Computed values

| Compound | Space group | Functional | Minimum optical phonon frequency ω_min at the Γ point (imaginary modes negative) [cm-1] |
|---|---|---|---|
| Pb₄ZnS₄Te | Imm2, No. 44 | r²SCAN | -55.16 |